Computed values

an O vacancy near the interface of HfO2/SiO2 on Si(001) (model 2), 1.0 Å into the amorphous SiO2 from interface 1, the upper (001) face of Si against SiO2
functional: DFT-HSE06
remark: one site in one model; one charge is only metastable; this method missed its lab check
+2/0 trap level above the silicon valence band edge: -0.82 eV
+1/0 trap level above the silicon valence band edge: -1.87 eV